{"formula": "clean Pd(111) surface", "case": "surface Pd atom (bonded to H and 9 Pd; level with the adsorbate-free surface's top heavy atom; one of 5 alike) beside reacted SiH2Cl2 (split into Cl2Si (on Pd) and 2 × H (on Pd)), at a coverage of 0.95/nm²", "xc": "r2SCAN+rVV10", "remark": "other products may be lower", "d_Pd-H [Å]": 1.78, "length of the shortest palladium–palladium bond [Å]": 2.70, "largest bond length d(Pd–Pd) [Å]": 2.80}